Computed values

Task: estimate the r2SCAN result for orthorhombic Na$_2$GaF$_5$ in Cmcm, No. 63.
Answer: atomic volume 14.3 Å^3/atom

Task: estimate the r2SCAN result for tetragonal Na$_5$Co$_2$S$_4$Br in I4mm, No. 107.
Answer: bulk modulus B 36 GPa

Q: What does r2SCAN give for monoclinic Pd$_2$Te$_2$Se in P2$_1$/m, No. 11?
A: The elastic stiffness constant C$_{11}$ is 80.4 GPa, the elastic stiffness constant C$_{12}$ is 45.4 GPa, the elastic stiffness constant C$_{13}$ is 50.2 GPa, the elastic stiffness constant C$_{22}$ is 111 GPa, the elastic stiffness constant C$_{23}$ is 65.3 GPa and the elastic stiffness constant C$_{33}$ is 110 GPa.

Q: What does r²SCAN+rVV10 shifted to the HSE06 gap give for monoclinic LaGaSe$_2$ in P2$_1$/m, No. 11?
A: The calculated absorption threshold measured from the band-gap energy is 1.15 eV, the threshold energy for direct absorption of 10 per micrometer is 1.72 eV, the 589 nm absorption coefficient due to k-conserving transitions is 18 per μm and the ideal solar conversion efficiency of a 0.5 micron thick PV cell without phonon-assisted absorption is 3.4 %.